Simulation summary

We ran r²SCAN on MgIr$_{3}$O$_{8}$ (Cmmm) and found that its formation energy from the elements is -1.26 eV atom⁻¹.

When Cu$_{3}$Sn$_{2}$Si$_{3}$P$_{6}$ (I$\bar{4}$3m) is calculated with HSEsol, the formation energy from the elements is -0.17 eV atom⁻¹.

When K2UO4 (I4/mmm) is calculated with HSE06, the formation energy from the elements is -2.79 eV atom⁻¹. Experiment gives K2UO4 (I4/mmm) a formation enthalpy of -1920.7 kJ/mol (298.15 K, solution calorimetry).

When In$_{4}$SbTe$_{3}$ (Pm$\bar{3}$m) is calculated with r2SCAN+rVV10, the formation energy from the elements is -0.33 eV atom⁻¹.

We ran r²SCAN on ScInO3 (R-3) and found that its formation energy from the elements is -2.82 eV atom⁻¹.

We ran r²SCAN on Mn3Si (I4/mmm) and found that its formation energy from the elements is -0.28 eV atom⁻¹. Experimentally, Mn3Si (Fm-3m) has a formation enthalpy of -114 kJ/mol (298 K).

We ran r2SCAN+U on Ba$_{3}$SrHgMn$_{2}$O$_{9}$ (P321) and found that its formation energy from the elements is -2.42 eV atom⁻¹.

When Hg5Bi2 (R-3m) is calculated with r2SCAN+rVV10, the formation energy from the elements is 0.09 eV atom⁻¹.